Simulation summary

MACE-MPA-0 (machine-learned potential) gives Se replacing P ($\mathrm{Se_{P}}$) in In1 P1 Pd5 (P4/mmm, #123) (substituted fraction x = 1/4) a substitution energy of 1.36 eV.